| Formula | System | Functional | Remark | Result |
|---|---|---|---|---|
| amorphous InGaZnO4 of low density (4.75 g/cm³) | O atom (bonded to 1 In and 2 Ga; 3.68 Å from the defect) at an O vacancy holding one H (charge -1; as H on metal; the missing O was bonded to 3 In; nearest metals In at 1.6 Å, In at 1.9 Å, In at 2.1 Å, Zn at 3.0 Å and Zn at 3.3 Å) | LAK on r2SCAN geometries | such values missed their lab check; a learned potential made the glass; it may ionize in a larger cell; metals trap two of the electrons, and in HSE06 such forms are almost never as stable as charge +1 | oxygen-17 quadrupolar coupling C_Q 4.84 MHz |
| amorphous In-Ga-Zn oxide (In:Ga:Zn = 1:1:2) | O atom (of a hydroxyl; neighbours Zn at 2.03 Å (which has 4 O), Zn at 2.07 Å (4 O), In at 2.27 Å (6 O); H at 0.988 Å; 0.99 Å from the defect) at interstitial H (charge +1; as a hydroxyl; nearest metals Zn at 2.2 Å, Zn at 2.5 Å, Zn at 2.5 Å, In at 2.7 Å and Zn at 3.1 Å) | DFT-r2SCAN | such values missed their lab check; a learned potential made the glass | oxygen-17 quadrupolar coupling C_Q -4.93 MHz; electric field gradient asymmetry parameter 0.24 |